Computed values

Q: What does rev-vdW-DF2 give for BOC(CH3)(CHC(CH3)(O))(ads) on Mo(110) (remark: this method missed its lab check; some starts fell apart, so it may be short-lived)?
A: The ΔEf [BH3(g)/H2O(g)/CH4(g)/H2(g) reference] is 1.51 eV.

Task: estimate the r2SCAN+rVV10//rev-vdW-DF2 result for CH2C(O)CHC(C)O adsorbed on the Co (0001) facet (remark: the same calculation in rev-vdW-DF2 missed its lab check; its magnetic state may differ from rev-vdW-DF2's).
Answer: ΔEf (vs. CH4(g), H2O(g), H2(g)) 6.97 eV

Q: What does HISS give for oxygen vacancy (V_O) close to the interface between amorphous Al2O3 and amorphous In3GaZn2O8 (3-coordinated site (all Al) in a-Al2O3, 1.2 Å away from interface 1, EF at the top of the a-In3GaZn2O8 valence band, μ set by molecular O2) (remark: one site in one model; not checked against measurements)?
A: The formation energy of the defect with charge q = +1 is 3.69 eV and the formation energy of the defect with charge q = 0 is 7.19 eV.

Q: What does r2SCAN+rVV10//rev-vdW-DF2 give for TiI(ads) on TiSi2(021) (C49 structure, Si termination, a < c < b) (remark: the same calculation in rev-vdW-DF2 missed its lab check)?
A: The formation energy relative to Ti(s), HI(g) and H2(g) is -2.88 eV.

Task: estimate the HISS result for oxygen interstitial defect in amorphous In-Ga-Zn oxide of metal composition In:Ga:Zn = 3:1:1 (at a site where it rests at charge 0 as a peroxide ion, with O bonded to Zn at 2.01 Å, Zn at 2.01 Å, Zn at 2.09 Å, and O bonded to Zn at 1.95 Å, In at 2.42 Å, Zn at 2.46 Å, Fermi level at the conduction band minimum, against ½O2) (remark: a learned potential made the glass; not checked against measurements, and a related check on crystals missed; one site in one model).
Answer: formation energy at charge 0 0.85 eV and formation energy at charge -2 -1.32 eV

Q: What does optB88-vdW//rev-vdW-DF2 give for CH3CO on Ni-terminated δ-Ni2Si(100), axes b < a < c (remark: the same calculation in rev-vdW-DF2 missed its lab check)?
A: The ΔEf (vs. CH4(g), H2O(g), H2(g)) is 1.59 eV.

Q: What does r2SCAN+rVV10//rev-vdW-DF2 give for star-C4 adsorbed on Al/Co-terminated CoAl(110) (star-C4: three bare carbon atoms around a fourth) (remark: the same calculation in rev-vdW-DF2 missed its lab check; the energy of spin polarization is rev-vdW-DF2's; the program warned about an electronic state; the slab's lower magnetic state isn't used)?
A: The formation energy relative to CH4(g) and H2(g) is 8.39 eV.

Q: What does HSE06 give for substitutional F at the O site in low-density amorphous InGaZnO4 (ρ = 5.53 g/cm³) (½F2 and ½O2 reservoirs, electron chemical potential at the CBM, O site with Ga/Zn/In bonds of 1.81/1.92/2.13 Å in the defect-free cell) (remark: a learned potential made the glass; not checked against measurements; one site in one model)?
A: The formation energy at charge +1 is -0.37 eV and the formation energy at charge -1 is 0.23 eV.

Q: What does rev-vdW-DF2 give for CCHCHCHCHC adsorbed on the Ru (0001) facet (remark: this method missed its lab check)?
A: The formation energy relative to CH4(g) and H2(g) is 4.92 eV.

Q: What does DD-PBE0 give for one added water molecule (whole or as two hydroxyls) in amorphous In-Zn oxide (In:Zn = 1:1) (mean over sites beside voids, Fermi level at the conduction band minimum, against water vapour) (remark: a learned potential made the glass; not checked against measurements, and a related check on crystals missed; without dispersion)?
A: The formation energy (charge 0, as two hydroxyls) is -0.91 eV and the formation energy (charge 0, as a whole molecule) is -0.24 eV.

Task: estimate the r2SCAN+rVV10//rev-vdW-DF2 result for Ir(cyclo[CH2CHCHCHCHCH])(MeCp) adsorbed on Ir(211) (remark: the same calculation in rev-vdW-DF2 missed its lab check; a pose with a barely broken bond is lower; some starts fell apart, so it may be short-lived).
Answer: formation energy relative to Ir(s), CH4(g) and H2(g) 9.10 eV

Task: estimate the optB88-vdW//rev-vdW-DF2 result for RhO(EtCp) adsorbed on Rh(211) (remark: the same calculation in rev-vdW-DF2 missed its lab check; a bond is so stretched that an adsorbate may be little more than its pieces).
Answer: formation energy referenced to solid Rh and gas-phase CH4, H2O and H2 4.79 eV

Q: What does optB88-vdW//rev-vdW-DF2 give for CH2OH on Al/Sc-terminated Al3Sc(111) (remark: the same calculation in rev-vdW-DF2 missed its lab check)?
A: The ΔEf (vs. CH4(g), H2O(g), H2(g)) is 0.79 eV.

Q: What does HISS give for oxygen vacancy (V_O) close to the interface between amorphous HfO2 and amorphous InGaZn4O7 (a-InGaZn4O7 side, 5.1 Å from interface 2, local coordination 2 Ga + 2 Zn, Fermi level at the valence band maximum of a-InGaZn4O7, O2 molecule reference) (remark: one site in one model; the defect moves or rebonds away from this site; not checked against measurements)?
A: The formation energy of the defect with charge q = +1 is 2.12 eV.

Task: estimate the HISS result for interstitial hydrogen near the interface between amorphous HfO2 and the underlying amorphous SiO2 (2.1 Å deep in amorphous SiO2 measured from interface 1, site bonded to 1 O for charge +1 and to 1 Hf + 1 Si for charge -1, Fermi level at the VBM of amorphous HfO2, H2 molecules as reservoir) (remark: one site in one model; not checked against measurements).
Answer: formation energy of the defect with charge q = +1 -3.88 eV

Task: estimate the DD-PBE0 result for O interstitial in amorphous In-Ga-O (In:Ga = 3:1) (site geometry at q = 0: peroxide, O(1)–Ga 2.04 Å, O(1)–In 2.14 Å, O(2)–In 2.16, 2.32, 2.40 Å, EF = EC, ½O2 reference) (remark: a learned potential made the glass; not checked against measurements, and a related check on crystals missed; one site in one model).
Answer: formation energy at charge 0 0.95 eV and formation energy at charge -2 -0.62 eV

Q: What does HISS give for Cl_O in amorphous In-Zn oxide (In:Zn = 2:1) (at an O site originally bonded to Zn at 1.87 Å, In at 2.04 Å, Zn at 2.05 Å, Fermi level at the conduction band minimum, against ½Cl2 and ½O2) (remark: a learned potential made the glass; not checked against measurements; one site in one model)?
A: The formation energy at charge +1 is 1.12 eV and the formation energy at charge -1 is 1.54 eV.

Q: What does optB88-vdW//rev-vdW-DF2 give for NiI adsorbed on the Ni (111) facet (remark: the same calculation in rev-vdW-DF2 missed its lab check)?
A: The formation energy relative to Ni(s), HI(g) and H2(g) is -1.00 eV.

Q: What does r2SCAN+rVV10//rev-vdW-DF2 give for NH adsorbed on Si-terminated CoSi2(111) precovered with 5.4 SiCl per nm² (1.12 nm² cell) (remark: the same calculation in rev-vdW-DF2 missed its lab check on clean surfaces)?
A: The formation energy relative to NH3(g) and H2(g) is 0.51 eV and the shift in adsorption energy vs. the clean surface (positive if weaker) is 0.09 eV.

Q: What does r2SCAN+rVV10//rev-vdW-DF2 give for Ta(N(CH3)2)4(NH3) adsorbed on N-terminated ε-TaN(10-11) (remark: the same calculation in rev-vdW-DF2 missed its lab check; some starts fell apart, so it may be short-lived)?
A: The formation energy referenced to solid Ta and gas-phase CH4, NH3 and H2 is 3.74 eV.

Task: estimate the DD-PBE0 result for N on O's site in amorphous In-Ga-Zn oxide (In:Ga:Zn = 1:2:1) (at an O site originally bonded to Ga at 1.86 Å, In at 2.06 Å, In at 2.16 Å, Fermi level at the conduction band minimum, against ½N2 and ½O2) (remark: a learned potential made the glass; not checked against measurements, and a related check on crystals missed; a single hole may be bound too weakly; one site in one model; may include the glass's own relaxation).
Answer: formation energy at charge 0 4.66 eV

Task: estimate the HSE06 result for an O vacancy in amorphous In-Ga-Zn oxide (In:Ga:Zn = 1:3:6) (mean over 4 sites with 2 Ga + 1 Zn around the O site, Fermi level at the conduction band minimum, against ½O2) (remark: a learned potential made the glass; not checked against measurements; some of its traps are shallow in r2SCAN, and may ionise in a larger cell).
Answer: formation energy at charge 0 3.51 eV

Task: estimate the HISS result for oxygen interstitial defect in amorphous In-Ga-Zn oxide of metal composition In:Ga:Zn = 1:1:4 (at a site where it rests at charge 0 as a peroxide ion, with O bonded to Zn at 1.94 Å, Zn at 1.94 Å, In at 2.54 Å, and O bonded to In at 2.12 Å, Zn at 2.21 Å, Fermi level at the conduction band minimum, against ½O2) (remark: a learned potential made the glass; not checked against measurements, and a related check on crystals missed; a single hole may be bound too weakly; one site in one model; a lower form of another sort isn't counted).
Answer: formation energy at charge -1 -0.12 eV

Task: estimate the rev-vdW-DF2 result for adsorbed CHC on the Al-terminated γ-TiAl(110) surface (remark: this method missed its lab check).
Answer: formation energy relative to CH4(g) and H2(g) 2.07 eV

Task: estimate the RPBE//rev-vdW-DF2 result for a cyclo[CCH2CHCHCHCHCHCH] adsorbate on Al-terminated CuAl2(001) in the θ phase (remark: the same calculation in rev-vdW-DF2 missed its lab check).
Answer: formation energy relative to CH4(g) and H2(g) 10.84 eV

Task: estimate the r2SCAN+rVV10//rev-vdW-DF2 result for Ru(CH3NC(CH3)NCH2)(Me-amd) adsorbed on Al-terminated RuAl(100) (Me-amd: N,N'-dimethylacetamidinate) (remark: the same calculation in rev-vdW-DF2 missed its lab check).
Answer: formation energy referenced to solid Ru and gas-phase CH4, NH3 and H2 7.97 eV

Task: estimate the rev-vdW-DF2 result for CH2CC on Ni/Si-terminated NiSi(111) (remark: this method missed its lab check).
Answer: formation energy relative to CH4(g) and H2(g) 3.76 eV

Q: What does r2SCAN+rVV10//rev-vdW-DF2 give for Co(tmeda)Cl adsorbed on Co/Si-terminated CoSi(100) precovered with 15.4 Si per nm² (1.56 nm² cell, tmeda: tetramethylethylenediamine) (remark: the same calculation in rev-vdW-DF2 missed its lab check on clean surfaces; the surface itself rearranges; an adsorbed state may be short-lived; the layer is metastable; the slab's lower magnetic state isn't used)?
A: The formation energy relative to Co(s), CH4(g), NH3(g), HCl(g) and H2(g) is 4.03 eV.

Q: What does optB88-vdW//rev-vdW-DF2 give for Mo(PF3)5 adsorbed on the Si-terminated Mo3Si(110) surface (remark: the same calculation in rev-vdW-DF2 missed its lab check; a ligand is bound by another atom than usual)?
A: The formation energy referenced to solid Mo and gas-phase HF, PH3 and H2 is -11.11 eV.

Task: estimate the optB88-vdW//rev-vdW-DF2 result for Mo(CH3NCH2)(ads) on β-Mo2N(001) (Mo/N-term.) (remark: the same calculation in rev-vdW-DF2 missed its lab check).
Answer: formation energy referenced to solid Mo and gas-phase CH4, NH3 and H2 2.58 eV

Q: What does DD-PBE0 give for the +2 charge state of a peroxide created by self-trapping of holes in a-In-Ga-O (In-to-Ga ratio of 1 to 1) (within a few angstroms of one oxygen site at the valence band top, originally bonded to gallium at 1.87 Å and indium at 2.04 and 2.23 Å, Fermi level at the conduction band bottom, relative to the film without the defect) (remark: a learned potential made the glass; not checked against measurements, and a related check on crystals missed; one site in one model)?
A: The formation energy at charge +2 is 3.12 eV.

Q: What does optB88-vdW//rev-vdW-DF2 give for AlH(EtCp) adsorbed on Al/Ni-terminated NiAl(110) (remark: the same calculation in rev-vdW-DF2 missed its lab check; some starts fell apart, so it may be short-lived)?
A: The formation energy relative to Al(s), CH4(g) and H2(g) is 5.49 eV.